{"compound": "orthorhombic (Pca2_1) Hf₀.₅Zr₀.₅O₂(111) ferroelectric capacitor with Ru(0001) electrodes at zero bias", "system": "6 cation planes thick, ordered alloy, hcp Ru strained to fit the film, abrupt single-domain model, polarization relative to cubic fluorite, Mo replacing the metal in the top electrode's first plane, P pointing toward the top interface", "method": "PBEsol on r2SCAN+rVV10 geometries", "remark": "not checked against measurements", "shift of the top interface's electron barrier from the unmodified interface's [eV]": -0.65}